Calculated properties

* CaFNSr(11-20) slab (R3m), film thickness 9.0 Å: HSE06 ionization potential 2.90 eV
* HfIn4Mg3 (C2/m): vdW-DF-cx density of states within about 0.4 eV of the Fermi level 0.466 states/eV per atom